{"formula": "WC", "sg": "P-6m2", "case": "neutral C monovacancy, with pure carbon as the reservoir for the removed atom", "xc": "r²SCAN", "remark": "not checked against measurements", "formation energy [eV]": 2.55}
{"formula": "TiSi2", "sg": "Fddd", "case": "neutral Si monovacancy, with pure silicon as the reservoir for the removed atom", "xc": "r2SCAN+rVV10 on rescaled r2SCAN geometries", "remark": "not checked against measurements", "formation energy [eV]": 2.60}